Relaxed structures from a DFT study of these cases:
- C on O's site with added H near the interface of amorphous Al2O3 on amorphous In3GaZn2O8
- C on O's site near the interface of amorphous Al2O3 on amorphous In3GaZn2O8

They can include metastable forms and reference structures, such as a clean host or a free molecule. Learned potentials proposed many of the starting structures, and made any amorphous part.

A periodic cell (Al52CGa10HIn30O157Zn20, charge +1), relaxed in r2SCAN:
271
Lattice="11 0 0 0 11 0 0 0 26.1985" pbc="T T T"
O 0.363 10.137 0.199
In 8.295 3.492 0.317
O 7.524 9.451 0.268
In 2.53 3.738 0.604
O 5.562 7.116 0.614
Zn 6.869 0.199 0.819
Zn 3.56 0.358 0.762
Ga 5.737 5.228 1.045
O 9.277 5.164 0.976
In 3.479 7.434 1.086
In 9.387 9.138 1.125
O 5.969 3.17 1.15
O 1.335 7.774 1.183
O 3.856 5.193 1.409
In 0.114 6.064 1.426
Zn 0.035 2.463 1.572
O 9.17 2.237 1.703
O 3.289 9.683 1.715
O 3.304 2.038 1.924
Zn 1.35 9.748 1.938
O 1.049 3.977 2.27
O 9.441 7.489 2.437
O 5.835 0.094 2.467
O 0.859 0.816 2.546
O 8.858 10.534 2.605
O 6.555 5.603 2.747
Zn 8.485 5.697 2.665
In 5.336 2.119 2.796
O 3.954 7.255 3.145
Zn 4.117 5.177 3.392
Ga 10.351 0.123 3.497
Ga 2.343 1.529 3.46
Zn 8.871 2.723 3.519
In 4.326 9.45 3.525
O 0.579 6.513 3.637
O 0.248 9.454 3.628
O 7.171 1.944 3.94
O 9.456 4.498 4.003
Ga 10.209 7.74 4.138
O 4.717 3.53 4.22
O 6.189 8.896 4.179
In 7.291 10.676 4.162
O 3.504 0.32 4.285
In 0.655 4.416 4.302
Zn 2.335 7.118 4.271
In 6.462 6.866 4.536
O 10.05 1.505 4.625
O 2.655 5.282 4.813
O 1.783 2.552 4.891
O 8.577 7.12 5.05
O 3.009 8.685 5.223
Zn 1.257 9.497 5.3
In 6.36 2.848 5.622
O 8.853 10.134 5.619
O 6.89 4.951 5.659
O 10.91 8.1 5.931
Zn 4.324 0.415 6.028
O 6.348 0.434 5.983
In 8.98 4.981 6.045
In 3.193 3.839 6.108
O 0.119 4.747 6.325
O 5.251 6.934 6.265
In 9.214 1.009 6.494
Zn 1.238 1.535 6.523
O 4.548 2.306 6.554
O 8.186 2.91 6.757
O 1.298 10.595 6.841
In 8.909 8.377 6.871
Zn 0.421 6.493 7.015
In 3.928 8.2 7.114
Zn 5.929 5.467 7.287
O 10.708 1.793 7.626
O 4.329 10.25 7.645
O 2.179 2.817 7.722
O 9.408 6.394 7.655
O 1.847 7.619 7.845
O 4.231 4.695 8.008
O 7.204 8.698 8.041
In 6.473 10.705 7.984
Ga 0.96 9.304 8.079
O 8.387 0.517 8.402
In 4.095 2.542 8.592
In 7.818 2.76 8.848
O 10.235 9.107 8.771
O 5.981 1.662 8.898
O 6.876 4.801 8.898
In 0.396 3.093 9.037
Zn 8.676 5.59 9.256
O 4.367 7.926 9.264
O 9.487 3.841 9.695
O 1.867 9.581 9.709
Zn 2.346 7.362 9.791
In 3.973 10.031 9.857
O 3.177 1.062 9.998
In 4.877 5.23 9.98
In 6.621 8.161 9.976
In 9.328 0.093 10.178
Zn 1.383 0.336 10.209
O 6.06 10.2 10.188
O 1.847 3.791 10.349
Ga 10.213 8.04 10.341
O 8.563 7.182 10.43
O 10.93 1.389 10.471
O 4.675 3.261 10.604
O 0.59 6.894 10.628
O 8.009 1.67 10.849
Zn 6.025 1.573 10.886
O 3.233 6.184 11.139
O 6.046 6.478 11.15
Ga 3.044 2.578 11.193
O 9.892 9.524 11.498
In 9.218 2.934 11.919
In 1.395 5.27 11.872
O 3.71 9.543 11.99
Zn 7.921 6.384 12.162
In 4.5 7.45 12.296
O 10.828 3.991 12.464
O 5.435 1.204 12.646
O 7.925 4.527 12.578
O 6.244 8.562 12.646
Zn 5.523 10.329 12.794
C 2.56 2.47 12.998
O 2.576 3.92 13.219
O 10.049 1.388 13.3
Ga 9.894 9.032 13.306
O 8.686 7.617 13.49
Ga 0.883 1.622 13.604
H 3.295 1.978 13.639
In 2.435 9.41 13.632
O 0.579 8.421 13.763
O 0.817 5.734 13.989
O 3.407 7.503 14.001
Ga 5.91 2.063 14.179
O 5.645 3.906 14.18
Al 10.885 4.286 14.195
Al 7.51 4.259 14.28
O 1.387 0.024 14.456
O 7.711 2.451 14.465
Zn 3.847 4.493 14.472
In 7.09 8.496 14.587
O 6.29 10.433 14.675
O 9.376 9.97 14.832
O 0.647 2.913 14.936
O 9.344 4.589 14.985
Al 0.678 7.124 14.971
In 9.18 1.137 15.245
O 7.202 5.751 15.345
O 3.006 9.383 15.7
O 5.217 1.601 15.894
O 4.006 5.789 15.945
O 10.149 7.284 15.887
Al 3.599 7.649 15.87
Al 8.895 6.013 15.976
O 5.57 7.709 15.956
O 1.873 6.895 16.213
Al 1.777 10.561 16.196
Al 6.111 0.083 16.281
O 2.942 3.545 16.317
Al 9.715 8.996 16.318
Al 5.723 5.887 16.424
Al 1.13 2.665 16.64
O 8.03 8.483 16.624
Al 2.308 5.212 16.725
O 7.789 0.435 16.784
O 1.996 1.149 16.868
O 10.301 2.049 16.883
O 0.254 9.76 16.904
Al 4.49 2.877 16.953
O 0.564 4.37 17.128
O 5.688 4.196 17.222
O 5.454 9.881 17.397
Al 9.701 3.606 17.507
O 8.812 5.178 17.534
Al 6.488 8.312 17.498
O 7.969 2.908 17.904
O 3.812 7.786 17.865
O 6.567 6.435 17.986
Al 7.199 4.481 18.148
O 2.559 10.276 18.22
Al 7.875 1.234 18.36
O 4.159 2.019 18.434
Al 4.054 9.437 18.362
O 2.5 5.342 18.47
Al 2.487 1.127 18.71
Al 0.8 9.651 18.651
O 1.373 2.601 18.768
Al 2.668 7.003 18.957
Al 1.053 4.416 19.11
O 6.429 0.613 19.191
O 1.277 8.03 19.157
O 10.137 3.533 19.281
O 6.783 8.587 19.25
O 10.11 9.129 19.265
O 9.271 0.901 19.404
Al 10.829 1.869 19.533
O 10.982 5.786 19.52
O 0.754 0.239 19.55
Al 7.167 6.861 19.708
Al 5.019 1.563 19.949
O 7.454 4.791 19.9
Al 10.624 7.485 19.939
Al 9.379 5.092 20.053
O 8.872 6.866 20.082
O 4.492 9.4 20.154
Al 6.341 10.024 20.316
Al 9.434 10.37 20.284
O 3.31 0.908 20.404
O 3.394 6.825 20.546
O 5.854 2.876 20.928
O 1.816 4.325 20.883
O 5.882 6.438 20.879
O 7.934 10.219 21.104
O 0.406 1.933 21.27
Al 6.069 4.686 21.311
Al 4.777 7.806 21.302
O 5.519 0.398 21.414
Al 0.913 0.22 21.467
Al 3.744 10.511 21.502
Al 2.913 5.52 21.621
O 2.036 9.854 21.556
O 0.12 7.467 21.651
O 9.733 4.713 21.753
O 10.379 10.421 21.751
O 6.125 8.806 21.976
Al 1.36 3.111 22.084
O 4.327 4.596 22.192
Al 6.403 1.741 22.25
Al 1.676 8.182 22.407
Al 0.123 5.791 22.575
O 3.596 8.309 22.597
O 8.097 2.17 22.684
Al 7.539 9.516 22.67
O 7.125 4.803 22.818
O 1.898 6.343 22.792
Al 8.686 3.9 22.92
O 2.757 2.415 22.971
O 0.672 4.087 23.315
O 3.93 10.915 23.326
O 0.974 0.45 23.446
Al 10.438 9.995 23.447
Al 4.107 3.424 23.51
O 8.974 8.869 23.483
O 7.011 10.989 23.644
O 5.55 2.391 23.676
Al 2.611 0.895 23.891
O 0.733 8.825 23.884
O 10.114 5.972 24.012
O 4.99 6.417 24.073
Al 8.331 1.233 24.226
Al 6.534 5.729 24.236
Al 4.102 7.871 24.213
Al 5.354 10.749 24.372
Al 9.274 7.388 24.49
O 9.776 0.294 24.572
O 9.267 3.504 24.558
O 7.558 7.074 24.839
O 5.347 9.051 24.833
Al 10.961 4.105 24.913
O 3.984 3.394 25.288
Al 0.464 0.711 25.352
O 2.784 8.037 25.354
O 2.294 0.766 25.577
O 7.416 1.752 25.649
Al 5.654 2.584 25.594
O 6.562 4.564 25.569
Al 0.996 8.455 25.65
O 5.147 0.745 25.832
O 0.348 2.459 25.809
Al 6.53 8.169 25.827
O 10.229 7.856 25.884
O 1.047 5.036 25.984

A periodic cell (Al52CGa10HIn30O157Zn20, charge +1), relaxed in r2SCAN:
271
Lattice="11 0 0 0 11 0 0 0 26.1985" pbc="T T T"
O 0.34 10.066 0.224
O 7.544 9.47 0.258
In 8.253 3.513 0.403
O 5.551 7.158 0.645
In 2.559 3.738 0.65
Zn 6.939 0.226 0.838
Zn 3.608 0.333 0.787
O 9.237 5.173 1.031
Ga 5.729 5.262 1.055
In 3.479 7.454 1.127
In 9.4 9.117 1.087
O 5.978 3.185 1.162
O 1.329 7.732 1.181
O 3.852 5.211 1.437
In 0.09 6.04 1.424
Zn 0.04 2.442 1.64
O 9.175 2.244 1.745
O 3.263 9.674 1.761
O 3.278 2.032 1.931
Zn 1.329 9.724 1.975
O 1.042 3.985 2.3
O 5.822 0.113 2.448
O 9.434 7.496 2.41
O 0.843 0.811 2.587
O 8.822 10.528 2.584
Zn 8.447 5.734 2.717
In 5.321 2.124 2.795
O 6.519 5.614 2.764
O 3.942 7.252 3.203
Zn 4.077 5.158 3.436
Ga 10.295 0.125 3.504
Ga 2.317 1.565 3.494
Zn 8.839 2.735 3.56
O 0.551 6.529 3.645
O 0.204 9.458 3.632
In 4.262 9.48 3.591
O 7.136 1.962 3.981
O 9.412 4.512 4.04
Ga 10.164 7.749 4.122
O 4.656 3.489 4.221
O 6.125 8.937 4.229
In 7.225 10.713 4.171
O 3.487 0.372 4.316
In 0.611 4.453 4.331
Zn 2.305 7.12 4.307
In 6.36 6.891 4.541
O 10.021 1.51 4.644
O 1.732 2.587 4.93
O 2.627 5.284 4.858
O 8.497 7.14 5.004
O 2.911 8.736 5.233
Zn 1.144 9.513 5.358
In 6.242 2.885 5.639
O 8.772 10.202 5.612
O 6.795 5 5.667
O 10.791 8.134 5.91
O 6.23 0.485 6.013
Zn 4.212 0.539 6.093
In 8.903 5.008 6.067
In 3.063 3.874 6.236
O 0.074 4.841 6.338
O 5.127 6.971 6.267
In 9.099 1.076 6.503
Zn 1.078 1.599 6.523
O 4.462 2.4 6.689
O 8.052 2.965 6.774
In 8.798 8.424 6.82
O 1.146 10.676 6.853
Zn 0.323 6.586 7.048
In 3.844 8.294 7.115
Zn 5.801 5.497 7.283
O 10.553 2.005 7.565
O 9.296 6.451 7.655
O 4.165 10.367 7.729
O 2.076 2.749 7.836
O 1.72 7.786 7.849
O 4.074 4.745 8.041
O 7.097 8.781 7.972
In 6.326 10.777 8.027
Ga 0.848 9.481 8.177
O 8.229 0.62 8.405
In 3.904 2.583 8.787
O 10.091 9.22 8.768
In 7.667 2.81 8.865
O 6.753 4.843 8.886
O 5.789 1.696 9.025
In 0.325 3.049 9.153
O 4.345 7.99 9.187
Zn 8.577 5.613 9.251
O 9.371 3.87 9.715
Zn 2.167 7.508 9.76
O 1.729 9.622 9.834
In 6.495 8.14 9.866
In 3.872 10.04 9.941
In 4.687 5.337 9.957
In 9.116 0.127 10.191
O 6 10.165 10.237
Ga 10.049 8.121 10.302
O 2.985 0.995 10.432
O 10.754 1.358 10.392
O 1.762 3.965 10.38
O 8.425 7.24 10.396
O 0.406 6.972 10.585
O 4.532 3.369 10.706
Zn 1.112 0.15 10.847
O 7.865 1.742 10.889
Zn 5.877 1.769 10.999
O 3.105 6.428 11.024
O 5.956 6.475 11.116
O 9.875 9.59 11.51
Ga 2.914 3.188 11.677
C 2.578 1.282 11.877
In 9.192 2.991 11.852
In 1.276 5.522 11.873
O 3.77 9.464 12.026
Zn 7.819 6.446 12.153
In 4.485 7.392 12.341
O 10.869 3.968 12.382
H 3.312 0.813 12.521
O 7.944 4.582 12.586
O 5.406 1.156 12.714
O 6.273 8.456 12.717
Zn 5.645 10.269 12.731
O 2.937 4.511 12.889
O 10.046 1.349 13.204
Ga 0.886 1.36 13.336
Ga 9.945 8.981 13.295
O 8.745 7.583 13.482
O 0.647 8.392 13.741
In 2.514 9.386 13.676
O 0.759 5.713 13.982
Al 10.972 4.176 14.119
O 3.427 7.475 14.053
Ga 5.955 2.006 14.22
O 5.708 3.852 14.232
Al 7.55 4.215 14.268
O 7.764 2.403 14.389
Zn 3.917 4.521 14.446
O 1.506 0.03 14.474
O 1.039 2.81 14.521
In 7.162 8.469 14.614
O 6.4 10.43 14.66
O 9.473 9.937 14.82
O 9.449 4.455 14.991
Al 0.735 7.099 14.975
In 9.19 1.065 15.163
O 7.306 5.711 15.34
O 3.079 9.366 15.737
O 5.3 1.548 15.93
Al 9.011 5.938 15.93
O 10.202 7.269 15.882
Al 3.66 7.616 15.906
O 4.087 5.772 15.989
O 5.645 7.68 15.967
O 3.07 3.515 16.206
O 1.931 6.852 16.21
Al 1.87 10.558 16.246
Al 6.197 0.033 16.288
Al 1.277 2.623 16.301
Al 9.783 8.986 16.331
Al 5.815 5.861 16.426
O 10.453 2.072 16.561
O 8.091 8.518 16.633
Al 2.379 5.163 16.702
O 7.877 0.395 16.771
O 2.081 1.176 16.868
Al 4.594 2.864 16.938
O 0.692 4.273 16.866
O 0.329 9.755 16.907
O 5.802 4.167 17.209
Al 9.856 3.566 17.353
O 5.516 9.847 17.404
O 8.944 5.144 17.506
Al 6.564 8.286 17.509
O 8.113 2.87 17.8
O 3.857 7.759 17.879
O 6.669 6.415 17.97
Al 7.33 4.433 18.108
O 2.618 10.293 18.204
Al 7.953 1.222 18.332
O 4.24 2.057 18.441
Al 4.1 9.417 18.358
O 2.543 5.285 18.453
Al 2.577 1.171 18.709
Al 0.863 9.645 18.66
O 1.477 2.592 18.884
Al 2.715 6.955 18.96
O 1.347 8.02 19.148
O 6.5 0.624 19.16
O 10.253 3.502 19.157
Al 1.16 4.357 19.188
O 10.169 9.109 19.246
O 6.842 8.559 19.261
O 9.363 0.895 19.358
O 0.078 5.758 19.447
O 0.807 0.214 19.577
Al 10.922 1.861 19.562
Al 7.237 6.822 19.697
O 7.535 4.75 19.862
Al 10.689 7.454 19.9
Al 5.104 1.575 19.959
Al 9.463 5.047 19.951
O 8.953 6.821 20.023
O 4.541 9.384 20.147
Al 6.395 10.019 20.295
Al 9.497 10.361 20.261
O 3.385 0.911 20.39
O 3.433 6.788 20.559
O 5.943 6.413 20.868
O 5.924 2.867 20.967
O 1.847 4.335 20.956
O 7.988 10.231 21.075
O 0.435 1.912 21.308
Al 6.143 4.662 21.326
Al 4.832 7.791 21.302
O 5.588 0.397 21.387
Al 0.957 0.196 21.48
Al 3.811 10.524 21.482
O 9.853 4.641 21.635
O 0.172 7.443 21.617
O 2.1 9.849 21.567
Al 2.955 5.528 21.69
O 10.422 10.395 21.745
O 6.17 8.813 21.976
Al 1.369 3.1 22.128
O 4.37 4.592 22.23
Al 6.506 1.712 22.305
Al 1.706 8.173 22.408
Al 0.114 5.773 22.54
O 3.626 8.262 22.598
O 8.169 2.295 22.7
Al 7.56 9.589 22.663
O 7.186 4.865 22.835
O 1.884 6.322 22.843
O 2.763 2.41 23.023
Al 8.822 4.094 22.981
O 3.989 10.922 23.302
O 0.635 4.057 23.363
Al 10.444 10.002 23.447
O 1.008 0.42 23.453
Al 4.138 3.406 23.53
O 8.971 8.902 23.489
O 7.036 0.09 23.588
O 5.585 2.395 23.698
O 9.811 5.898 23.773
Al 2.648 0.851 23.896
O 0.736 8.809 23.877
O 4.986 6.423 24.116
Al 6.538 5.753 24.248
Al 4.121 7.892 24.232
Al 8.509 1.475 24.268
Al 9.227 7.381 24.437
Al 5.411 10.79 24.365
O 9.822 0.32 24.584
O 9.327 3.366 24.617
O 5.363 9.087 24.831
O 7.534 7.106 24.866
Al 0.052 3.852 24.987
O 3.995 3.383 25.313
Al 0.519 0.608 25.378
O 2.797 8.04 25.371
O 2.339 0.612 25.574
Al 5.673 2.576 25.605
O 6.576 4.595 25.59
Al 1.003 8.404 25.641
O 7.447 1.775 25.674
O 5.176 0.753 25.845
O 10.247 7.762 25.822
Al 6.522 8.201 25.844
O 0.448 2.333 25.885
O 1.002 4.955 25.991

A periodic cell (Al52CGa10HIn30O157Zn20, charge +2, net moment 1 μB), relaxed in r2SCAN:
271
Lattice="11 0 0 0 11 0 0 0 26.1985" pbc="T T T"
O 0.357 10.121 0.21
In 8.294 3.496 0.336
O 7.53 9.46 0.276
In 2.541 3.741 0.618
O 5.564 7.126 0.627
Zn 6.879 0.208 0.822
Zn 3.571 0.349 0.762
O 9.264 5.165 1.001
Ga 5.743 5.239 1.05
In 3.48 7.431 1.092
In 9.391 9.131 1.124
O 5.979 3.179 1.159
O 1.335 7.762 1.189
O 3.862 5.194 1.419
In 0.105 6.06 1.421
Zn 0.042 2.456 1.586
O 9.179 2.232 1.714
O 3.288 9.677 1.722
O 3.308 2.031 1.93
Zn 1.35 9.738 1.941
O 1.052 3.976 2.279
O 9.443 7.49 2.447
O 5.836 0.092 2.474
O 0.86 0.809 2.555
O 8.858 10.525 2.617
Zn 8.479 5.705 2.685
In 5.342 2.12 2.795
O 6.547 5.603 2.768
O 3.959 7.248 3.155
Zn 4.122 5.169 3.401
Ga 10.348 0.124 3.5
Ga 2.345 1.522 3.463
Zn 8.876 2.715 3.53
In 4.33 9.445 3.525
O 0.243 9.448 3.634
O 0.573 6.51 3.66
O 7.173 1.939 3.95
O 9.452 4.491 4.018
Ga 10.21 7.744 4.147
O 4.708 3.514 4.235
O 6.182 8.899 4.213
In 7.287 10.674 4.166
O 3.487 0.302 4.298
In 0.647 4.412 4.31
Zn 2.336 7.108 4.27
In 6.45 6.864 4.548
O 10.05 1.494 4.65
O 2.648 5.274 4.824
O 1.776 2.541 4.9
O 8.576 7.112 5.058
O 3.018 8.671 5.227
Zn 1.279 9.505 5.272
In 6.351 2.832 5.632
O 8.83 10.128 5.641
O 6.875 4.935 5.679
Zn 4.312 0.407 6.032
O 6.34 0.447 6.001
In 8.966 4.974 6.048
O 10.912 8.11 5.958
In 3.183 3.818 6.102
O 5.257 6.927 6.292
O 0.105 4.71 6.352
In 9.192 0.997 6.51
Zn 1.223 1.512 6.51
O 4.531 2.297 6.577
O 8.183 2.902 6.782
O 1.342 10.577 6.83
In 8.891 8.368 6.874
Zn 0.412 6.471 7.001
In 3.923 8.197 7.114
Zn 5.905 5.442 7.3
O 10.717 1.688 7.669
O 2.148 2.813 7.736
O 9.389 6.382 7.661
O 4.318 10.253 7.664
O 1.848 7.581 7.834
O 4.209 4.678 8.037
O 7.189 8.71 8.048
Ga 0.934 9.256 8.015
In 6.451 10.709 7.997
O 8.351 0.541 8.438
In 4.057 2.53 8.605
O 10.218 9.101 8.739
O 5.933 1.66 8.94
In 7.775 2.756 8.861
O 6.846 4.779 8.929
In 0.358 3.089 9
Zn 8.643 5.59 9.253
O 4.353 7.92 9.272
O 9.47 3.838 9.708
O 1.847 9.553 9.662
Zn 2.337 7.367 9.775
In 3.942 10.03 9.857
O 3.085 1.054 10.048
In 4.849 5.207 9.999
In 6.582 8.155 9.96
Zn 1.282 0.275 10.116
In 9.277 0.121 10.218
O 6.029 10.195 10.217
Ga 10.175 8.056 10.307
O 1.765 3.78 10.39
O 8.532 7.19 10.421
O 10.909 1.399 10.508
O 0.555 6.912 10.606
O 4.579 3.242 10.651
Zn 5.974 1.593 10.918
O 7.962 1.696 10.89
O 3.193 6.176 11.147
Ga 2.925 2.559 11.176
O 6.022 6.466 11.154
O 9.881 9.532 11.487
In 1.327 5.328 11.834
In 9.218 2.979 11.886
O 3.709 9.517 11.974
Zn 7.894 6.42 12.161
In 4.496 7.439 12.294
O 10.884 3.935 12.488
O 7.961 4.561 12.58
O 5.342 1.207 12.664
O 6.24 8.552 12.662
Zn 5.533 10.326 12.769
C 2.661 2.563 13.097
O 2.719 3.904 13.202
O 10.023 1.393 13.288
Ga 9.9 9.028 13.293
O 8.692 7.625 13.49
Ga 0.819 1.598 13.598
In 2.453 9.385 13.613
O 0.592 8.417 13.743
H 3.261 2.011 13.826
O 0.865 5.712 13.968
O 3.418 7.474 14.007
O 5.666 3.91 14.14
Ga 5.914 2.057 14.176
Al 10.899 4.285 14.211
Al 7.52 4.267 14.272
O 1.473 0.069 14.397
O 7.712 2.455 14.442
Zn 3.929 4.55 14.544
In 7.102 8.518 14.591
O 6.327 10.475 14.659
O 9.411 9.979 14.822
O 0.755 2.92 14.883
O 9.365 4.585 14.989
Al 0.705 7.118 14.951
In 9.142 1.124 15.247
O 7.219 5.756 15.339
O 3.03 9.395 15.664
O 5.227 1.617 15.893
O 10.175 7.283 15.862
Al 3.622 7.665 15.881
O 4.039 5.823 15.989
Al 8.91 6.023 15.972
O 5.599 7.732 15.958
O 1.892 6.902 16.197
Al 1.825 10.575 16.193
Al 6.116 0.096 16.279
O 2.986 3.575 16.291
Al 9.751 8.998 16.309
Al 5.76 5.917 16.447
Al 1.157 2.675 16.631
O 8.063 8.492 16.615
Al 2.316 5.228 16.735
O 7.793 0.439 16.789
O 2.035 1.171 16.838
O 10.324 2.079 16.802
O 0.292 9.775 16.875
Al 4.518 2.894 16.964
O 0.59 4.382 17.07
O 5.721 4.211 17.216
O 5.469 9.891 17.39
Al 9.719 3.612 17.484
O 8.832 5.185 17.525
Al 6.524 8.336 17.504
O 7.996 2.91 17.891
O 3.819 7.801 17.86
O 6.597 6.459 17.989
Al 7.228 4.484 18.153
O 2.584 10.291 18.182
Al 7.885 1.242 18.368
O 4.175 2.042 18.439
Al 4.076 9.447 18.371
O 2.508 5.351 18.474
Al 0.821 9.664 18.635
Al 2.507 1.138 18.706
O 1.388 2.614 18.733
Al 2.686 7.013 18.965
Al 1.069 4.423 19.125
O 1.298 8.045 19.145
O 6.439 0.627 19.188
O 10.128 9.142 19.238
O 10.169 3.54 19.253
O 6.807 8.607 19.253
O 9.3 0.906 19.383
O 0.789 0.253 19.529
Al 10.853 1.877 19.534
O 10.995 5.798 19.494
Al 7.187 6.877 19.717
O 7.477 4.801 19.897
Al 10.644 7.497 19.928
Al 5.035 1.58 19.959
Al 9.397 5.103 20.043
O 8.893 6.878 20.077
O 4.506 9.408 20.154
Al 6.353 10.038 20.325
Al 9.446 10.373 20.273
O 3.325 0.916 20.395
O 3.408 6.83 20.553
O 5.874 2.889 20.935
O 1.826 4.33 20.885
O 5.901 6.449 20.882
O 7.949 10.242 21.102
O 0.43 1.937 21.258
Al 6.087 4.695 21.323
Al 4.791 7.813 21.315
O 5.532 0.414 21.412
Al 0.935 0.223 21.463
O 2.057 9.858 21.549
Al 3.761 10.523 21.502
Al 2.922 5.527 21.632
O 0.141 7.474 21.637
O 9.764 4.701 21.728
O 10.401 10.421 21.731
O 6.138 8.827 21.973
Al 1.368 3.118 22.091
O 4.338 4.605 22.198
Al 6.426 1.75 22.265
Al 1.688 8.187 22.408
Al 0.121 5.799 22.577
O 3.605 8.309 22.604
O 8.116 2.201 22.686
Al 7.548 9.546 22.674
O 7.147 4.825 22.825
O 1.897 6.342 22.801
Al 8.718 3.937 22.934
O 2.765 2.425 22.98
O 0.669 4.086 23.324
O 3.947 10.927 23.321
O 0.987 0.452 23.433
Al 10.447 10.005 23.434
Al 4.116 3.433 23.518
O 8.979 8.889 23.479
O 7.021 0.024 23.638
O 5.562 2.407 23.683
Al 2.621 0.895 23.89
O 0.738 8.83 23.882
O 10.044 5.974 23.957
O 4.995 6.424 24.08
Al 8.366 1.28 24.233
Al 6.543 5.743 24.244
Al 4.108 7.879 24.223
Al 5.368 10.765 24.374
Al 9.263 7.403 24.48
O 9.793 0.302 24.567
O 9.287 3.469 24.572
O 7.553 7.095 24.848
O 5.349 9.066 24.838
Al 10.991 4.026 24.931
O 3.988 3.395 25.298
Al 0.478 0.683 25.357
O 2.785 8.032 25.36
O 2.304 0.726 25.572
Al 5.663 2.591 25.599
O 6.57 4.575 25.577
Al 0.997 8.445 25.648
O 7.425 1.76 25.659
O 5.156 0.754 25.839
O 0.377 2.426 25.825
Al 6.528 8.183 25.837
O 10.234 7.838 25.878
O 1.033 5.013 25.987
